First-principles data

crystal & symmetry & system & method & result & lab value \\
\hline
ZrTaSi$_{2}$ & P4/mmm & - & MACE-MPA-0 (machine-learned potential) & elastic constant C44 38.55 GPa; Poisson's ratio (Hill average) 0.258; longitudinal speed of sound in a polycrystal 5.500 km/s; transverse speed of sound in a polycrystal 3.143 km/s; elastic Debye temperature 397.2 K & - \\
ordered Ta$_{0.5}$Nb$_{0.5}$N & P-6m2 & - & PET-OMat-S (machine-learned potential) & elastic constant C44 194.2 GPa; Poisson's ratio (Hill average) 0.231; longitudinal speed of sound in a polycrystal 7.399 km/s; transverse speed of sound in a polycrystal 4.379 km/s; elastic Debye temperature 648.9 K & - \\
ScAg$_{2}$Al & Fm-3m & - & DFT-PBEsol & elastic constant C44 59.41 GPa; Poisson's ratio (Hill average) 0.363 & - \\
B1 LaSb & - & - & DFT (LDA) & elastic constant C44 19.85 GPa; Poisson's ratio (Hill average) 0.268; longitudinal speed of sound in a polycrystal 4.052 km/s; transverse speed of sound in a polycrystal 2.281 km/s; elastic Debye temperature 235.6 K & Debye temperature = 190 K (NaCl type, single crystal) \\
CoRhAl$_{3}$ & P3m1 & - & MACE-MPA-0 (machine-learned potential) & elastic constant C44 74.28 GPa; Poisson's ratio (Hill average) 0.282; longitudinal speed of sound in a polycrystal 6.574 km/s; transverse speed of sound in a polycrystal 3.624 km/s; elastic Debye temperature 490.7 K & - \\
zincblende BeSe & - & - & DFT-PBEsol & elastic constant C44 66.91 GPa; Poisson's ratio (Hill average) 0.224; longitudinal speed of sound in a polycrystal 5.911 km/s; transverse speed of sound in a polycrystal 3.524 km/s; elastic Debye temperature 452.4 K & - \\
chalcopyrite LiGaTe$_{2}$ & - & pressurized to 0.5 GPa & PET-OMAD-S (machine-learned potential) & elastic constant C44 17.80 GPa; Poisson's ratio (Hill average) 0.320; longitudinal speed of sound in a polycrystal 3.154 km/s; transverse speed of sound in a polycrystal 1.624 km/s; elastic Debye temperature 176.6 K & - \\
LiGa$_{3}$ & Pm-3m & - & DFT-PBEsol & elastic constant C44 20.18 GPa; Poisson's ratio (Hill average) 0.314; longitudinal speed of sound in a polycrystal 3.896 km/s; transverse speed of sound in a polycrystal 2.031 km/s; elastic Debye temperature 268.9 K & - \\
ordered Mg$_{0.5}$Cd$_{0.5}$S & P3m1 & - & PET-OMAD-S (machine-learned potential) & elastic constant C44 14.85 GPa; Poisson's ratio (Hill average) 0.370; longitudinal speed of sound in a polycrystal 4.734 km/s; transverse speed of sound in a polycrystal 2.148 km/s; elastic Debye temperature 251.2 K & - \\
Ti$_{2}$NbCN$_{2}$ & I4mm & - & PET-OMat-S (machine-learned potential) & elastic constant C44 137.6 GPa; Poisson's ratio (Hill average) 0.244; longitudinal speed of sound in a polycrystal 8.822 km/s; transverse speed of sound in a polycrystal 5.135 km/s; elastic Debye temperature 778.0 K & - \\
AgAl & P6$_{3}$/mmc & - & PET-OMat-S (machine-learned potential) & elastic constant C44 30.10 GPa; Poisson's ratio (Hill average) 0.356; longitudinal speed of sound in a polycrystal 4.299 km/s; transverse speed of sound in a polycrystal 2.030 km/s; elastic Debye temperature 265.2 K & - \\
LiPF$_{6}$ & R-3 & - & PET-OMAD-S (machine-learned potential) & elastic constant C44 18.83 GPa; Poisson's ratio (Hill average) 0.140; longitudinal speed of sound in a polycrystal 3.814 km/s; transverse speed of sound in a polycrystal 2.469 km/s; elastic Debye temperature 358.9 K & - \\
MoSiC2 & R3m & - & PET-OMAD-S (machine-learned potential) & elastic constant C44 64.45 GPa; Poisson's ratio (Hill average) 0.328; longitudinal speed of sound in a polycrystal 7.785 km/s; transverse speed of sound in a polycrystal 3.937 km/s; elastic Debye temperature 583.3 K & - \\
BeCl2 & P3121 & - & PET-OMAD-S (machine-learned potential) & elastic constant C44 18.62 GPa; Poisson's ratio (Hill average) 0.229; longitudinal speed of sound in a polycrystal 4.349 km/s; transverse speed of sound in a polycrystal 2.578 km/s; elastic Debye temperature 310.4 K & - \\
LiGa$_{2}$ & Fm-3m & - & DFT-PBEsol & elastic constant C44 10.06 GPa; Drude plasma energy (mean over directions) 9.363 eV; resistivity times mean free path, ρλ (mean over directions) 7.121 10⁻¹⁶ Ω m²; Poisson's ratio (Hill average) 0.403; longitudinal speed of sound in a polycrystal 3.307 km/s; transverse speed of sound in a polycrystal 1.333 km/s & - \\
K$_{4}$ZnAs$_{2}$ & R-3m & - & DFT-PBEsol & elastic constant C44 4.36 GPa; highest zone-centre vibration of the computed cell 324.0 cm⁻¹; Poisson's ratio (Hill average) 0.294; longitudinal speed of sound in a polycrystal 3.306 km/s; transverse speed of sound in a polycrystal 1.787 km/s; elastic Debye temperature 180.4 K & - \\
zircon LuVO$_{4}$ & - & - & PET-OMAD-S (machine-learned potential) & elastic constant C44 29.60 GPa; Poisson's ratio (Hill average) 0.310; longitudinal speed of sound in a polycrystal 5.321 km/s; transverse speed of sound in a polycrystal 2.794 km/s; elastic Debye temperature 396.8 K & - \\
ordered AlP$_{0.5}$As$_{0.5}$ & R-3m & - & MACE-MPA-0 (machine-learned potential) & elastic constant C44 49.10 GPa; Poisson's ratio (Hill average) 0.300; longitudinal speed of sound in a polycrystal 6.258 km/s; transverse speed of sound in a polycrystal 3.347 km/s; elastic Debye temperature 431.1 K & - \\
VMoC & I-4m2 & - & PET-MAD-S 1.6 (machine-learned potential) & elastic constant C44 88.61 GPa; Poisson's ratio (Hill average) 0.297; longitudinal speed of sound in a polycrystal 6.768 km/s; transverse speed of sound in a polycrystal 3.636 km/s; elastic Debye temperature 530.0 K & - \\
CaAl2Si2-type BaMg$_{2}$As$_{2}$ & - & - & PET-OMAD-S (machine-learned potential) & elastic constant C44 38.13 GPa; Poisson's ratio (Hill average) 0.218; longitudinal speed of sound in a polycrystal 4.627 km/s; transverse speed of sound in a polycrystal 2.778 km/s; elastic Debye temperature 306.9 K & - \\
TiTaN$_{2}$ & P-6m2 & - & PET-OMat-S (machine-learned potential) & elastic constant C44 99.76 GPa; Poisson's ratio (Hill average) 0.287; longitudinal speed of sound in a polycrystal 6.886 km/s; transverse speed of sound in a polycrystal 3.761 km/s; elastic Debye temperature 576.3 K & - \\
ZrSiSe & P4/nmm & - & PET-OMAD-S (machine-learned potential) & elastic constant C44 77.57 GPa; Poisson's ratio (Hill average) 0.228; longitudinal speed of sound in a polycrystal 5.786 km/s; transverse speed of sound in a polycrystal 3.433 km/s; elastic Debye temperature 432.3 K & - \\
Sr$_{2}$ZnP$_{2}$ & I4/mmm & - & rev-vdW-DF2 & elastic constant C44 -4.65 GPa & - \\
TaWCo$_{6}$ & P-6m2 & - & PET-OMat-S (machine-learned potential) & elastic constant C44 109.2 GPa; Poisson's ratio (Hill average) 0.281; longitudinal speed of sound in a polycrystal 5.670 km/s; transverse speed of sound in a polycrystal 3.127 km/s; elastic Debye temperature 456.4 K & - \\